compound & method & remark & thermochemical onset at 0 K [eV] \\
\hline
gas-phase dissociative attachment (e + HfCl3(NH3) → NH3 + HfCl3⁻) & ωB97M-V//ωB97X-D3(BJ) & not checked against measurements & -0.31 \\
gas-phase dissociative electron attachment e⁻ + SnMe3(NMe2) → SnMe3⁻ + NMe2 & ωB97M-V//ωB97X-D3(BJ) & not checked against measurements & 1.15 \\
gas-phase dissociative electron attachment e⁻ + InMe(NEt2) → In(NEt2) + CH3⁻ & r²SCAN-D4//ωB97X-D3(BJ) & not checked against measurements & 0.83 \\
polar dissociation of an isolated WO2F molecule to WOF⁺ and O⁻ by electron impact & B2GP-PLYP-D3(BJ)//ωB97X-D3(BJ) & not checked against measurements & 14.63 \\